monoclinic Be2Si2PBi3 in No. 5 was studied in HSE06, where its mean bond length between the Bi site and its 4 nearest neighbours equals 2.594 angstrom.
monoclinic Bi2HfBaO8 in No. 12 was studied in r2SCAN, where its mean bond length between the Bi site and its 4 nearest neighbours equals 2.047 angstrom.